Simulation summary

TiN (titanium(III) nitride), (001) facet, 8.4 Å film by WC (remark: doubtful: it includes the strain energy of another functional's geometry) -> specific surface energy 1.55 J/m^2
zinc-blende InP (F-43m), (110) surface, 6.3 Å film by DFT (PBEsol) (remark: doubtful: it includes the strain energy of another functional's geometry) -> specific surface energy 0.74 J/m^2; vs experimental value: surface energy 0.86 J/m² (single crystal, (110) face, indentation bend fracture)
hcp Ru (P63/mmc), (10-10) surface, 18.6 Å film by DFT (PBE) (remark: doubtful: it includes the strain energy of another functional's geometry) -> specific surface energy 2.99 J/m^2
Al4Ni3(001) surface (C2/m), 9.1 Å film by BLYP (remark: doubtful: it includes the strain energy of another functional's geometry) -> specific surface energy 1.03 J/m^2
Co2HgTi(110) surface (Fm-3m), 8.6 Å film by r2SCAN meta-GGA -> specific surface energy 1.73 J/m^2
h-magnesium monoxide(0001) surface (P6_3/mmc), 10.6 Å film by DFT (PBEsol) (remark: doubtful: it includes the strain energy of another functional's geometry) -> specific surface energy 0.93 J/m^2; vs experimental value: MgO (Fm-3m): mean surface energy 1 J/m² (298 K, in vacuum or inert gas)
FeLaSi(100) surface (P4/nmm), 8.1 Å film by vdW-DF-C09 (remark: doubtful: it includes the strain energy of another functional's geometry) -> specific surface energy 1.80 J/m^2
wurtzite InN (P63mc), (10-10) surface, 12.3 Å film by PBE+D3(BJ) (remark: doubtful: it includes the strain energy of another functional's geometry) -> specific surface energy 1.53 J/m^2
AuGa2 (Fm-3m), (111) surface, 7.0 Å film by DFT (PBEsol) -> specific surface energy 0.77 J/m^2
GaIn2P3(010) surface (Imm2), 12.1 Å film by WC (remark: doubtful: it includes the strain energy of another functional's geometry) -> specific surface energy 0.72 J/m^2
MgIn (P4/mmm), (110) surface, 13.9 Å film by DFT (PBEsol) (remark: doubtful: it includes the strain energy of another functional's geometry) -> specific surface energy 0.70 J/m^2
Co2GeNiSi(11-20) surface (P-6m2), 7.6 Å film by DFT (PBEsol) (remark: doubtful: it includes the strain energy of another functional's geometry) -> specific surface energy 1.94 J/m^2
AsGaInP(010) surface (Cm), 4.1 Å film by DFT (PBEsol) -> specific surface energy 0.53 J/m^2
GeO4Si(100) surface (P2_1), 8.8 Å film by DFT (PBE) -> specific surface energy 1.21 J/m^2
FeMnNi2(100) surface (I-4m2), 5.2 Å film by PET-OMat-S (machine-learned potential) (remark: not the ground state) -> specific surface energy 2.30 J/m^2
hexagonal AsPd2(10-10) surface, 5.8 Å film by r2SCAN meta-GGA -> specific surface energy 0.97 J/m^2
Ni2Si (Pnma), (001) surface, 10.5 Å film by DFT (PBEsol) -> specific surface energy 2.33 J/m^2
MoW(010) surface (Cmmm), 9.0 Å film by PET-OMat-S (machine-learned potential) -> specific surface energy 2.98 J/m^2
wurtzite indium monoantimonide(11-20) surface, 9.4 Å film by SevenNet-l3i5 (machine-learned potential) -> specific surface energy 0.25 J/m^2
GaN5Sc4(110) surface (C2/m), 8.9 Å film by DFT (PBEsol) -> specific surface energy 2.69 J/m^2
2H-LiNbS2(11-20) surface, 5.1 Å film by DFT (PBE) -> specific surface energy 1.30 J/m^2
Ti3CuAl2 (P2/m), (001) surface, 20.4 Å film by DFT (PBEsol) (remark: doubtful: it includes the strain energy of another functional's geometry) -> specific surface energy 2.05 J/m^2
NaCl-type thallium monobromide(110) surface, 13.9 Å film by PW91 (remark: doubtful: it includes the strain energy of another functional's geometry) -> specific surface energy 0.12 J/m^2
RhTi(11-20) surface (P-6m2), 7.1 Å film by DFT (PBEsol) -> specific surface energy 1.99 J/m^2
β-gallium sesquioxide(100) surface (C2/m), 18.2 Å film by WC (remark: doubtful: it includes the strain energy of another functional's geometry) -> specific surface energy 0.65 J/m^2
gamma-CuBr (F-43m), (110) surface, 12.1 Å film by MACE-MPA-0 (machine-learned potential) -> specific surface energy -0.05 J/m^2
TiSi (Cmmm), (010) surface, 12.3 Å film by DFT (PBEsol) -> specific surface energy 1.40 J/m^2
TiGeSi (Fdd2), (100) surface, 4.9 Å film by DFT-LDA (remark: doubtful: it includes the strain energy of another functional's geometry) -> specific surface energy 1.45 J/m^2
manganese aluminium boride MAB phase(100) surface, 5.8 Å film by DFT (PBE) -> specific surface energy 3.13 J/m^2
Mo2W(001) surface (Cmcm), 6.7 Å film by r2SCAN meta-GGA (remark: doubtful: it includes the strain energy of another functional's geometry) -> specific surface energy 3.27 J/m^2
hcp lutecium(10-10) surface, 18.2 Å film by DFT (PBE) -> specific surface energy 1.07 J/m^2
corundum-type divanadium trioxide(0001) surface, 4.8 Å film by PET-OMat-S (machine-learned potential) -> specific surface energy 1.30 J/m^2